First-principles data

When V3TaO8 [#38] is calculated with DFT-LDA, the theoretical band gap is 0.00 eV.
We ran DFT-LDA on W4S5Se3 [#6] (Pm order with 55% unlike pairs) (remark: doubtful: it includes the strain energy of another functional's geometry) and found that its formation enthalpy is -0.87 eV per atom.
When Ge3Sn [R3m] is calculated with GGA-PBE, the lattice parameter a is 4.237 Å, the lattice constant c is 20.80 Å, the crystal density is 5.184 g cm⁻³, the average nearest-neighbour interatomic distance is 2.548 Å, the minimum first-shell distance around Ge is 2.495 Å and the distance from germanium to the furthest atom in its first coordination sphere is 2.687 Å.
When Ga8Ca3 [#71] is calculated with r²SCAN, the formation enthalpy is -0.52 eV per atom.
We ran r²SCAN on a sheet of InBCO (remark: doubtful) and found that its electron affinity χ is 6.37 eV.
When Ag3Cr2Mg4 [#12] is calculated with GGA-PBE, the formation enthalpy is 0.23 eV per atom.
When Ag3RbBrICl2 [#123] is calculated with GGA-PBEsol, the volume per atom is 26.9 A^3/atom.
When Ni12Lu2P7 [#174] (+4.5% biaxial strain in the (0001) plane, other dimensions held) is calculated with r²SCAN, the DOS within ~0.4 eV of EF is 0.569 states/eV per atom.
When GaB2P3 [#36] (+2.4% biaxial strain in the (100) plane, other dimensions held) is calculated with GGA-PBE, the average nearest-neighbour interatomic distance is 2.066 Å, the minimum first-shell distance around B is 2.008 Å and the distance from boron to the furthest atom in its first coordination sphere is 2.167 Å.
When a sheet of AsTeCl is calculated with GGA-PBE, the formation enthalpy is -0.26 eV per atom.
We ran RPBE+D3 on AlInSb2 [#156] (remark: doubtful: it includes the strain energy of another functional's geometry) and found that its formation enthalpy is -0.13 eV per atom.
We ran GGA-PBE on GaTlZnO4 [#160] (-2% uniaxial strain along [11-20]) and found that its E_strained − E_unstrained is 1.953 meV per atom and its uniaxial stress (tension positive) is -2.474 GPa.
We ran HSE on a sheet of silicon ditelluride (remark: doubtful: this k-mesh is coarse for a metal) and found that its work function φ is 4.93 eV.
When MoHfSe3Te [#156] (+3.38% shear strain between [11-20] and [0001]) is calculated with optB88-vdW, the DOS within ~0.2 eV of EF is 0.309 states/eV per atom, the E_strained − E_unstrained is 0.567 meV per atom and the shear stress τ is 0.215 GPa.
We ran PET-MAD-S 1.6 (machine-learned potential) on TaSiC2 [P63mc] (+1.5% biaxial strain in the (0001) plane) and found that its volume per atom is 12.5 A^3/atom.
When VThB4 [#65] is calculated with PET-MAD-S 1.6 (machine-learned potential), the volume per atom is 10.8 A^3/atom.